Computed values

compound & space group & system & method & volume [Å³/atom] \\
\hline
Sc2GaN3 & Immm, no. 71 & - & DFT-PBEsol & 10.7 \\
SnGe3Te4 & P3m1 & - & rVV10 & 33.4 \\
In4LiI5 & R-3m & - & hybrid DFT (HSE06) & 40.0 \\
Cd2Hg2ZnSe5 & R3m, no. 160 & +2.4% equibiaxial strain in (10-10) & PET-OMat-S (machine-learned potential) & 29.7 \\